{"compound": "AlN(10-10), with one OH on each top Al and one H on each top N", "system": "Zr atom (bonded to 4 Cl, and to 2 O of the surface) of intact adsorbed ZrCl4, coverage 1.08 per nm²", "method": "r2SCAN+rVV10", "remark": "the surface is metastable, as it has a lower form", "smallest bond length d(Zr–Cl) [Å]": 2.36, "longest Zr–Cl bond [Å]": 2.51, "length of the Zr-O bond to the substrate [Å]": 2.26, "vertical distance above the highest heavy atom of the adsorbate-free surface [Å]": 1.7}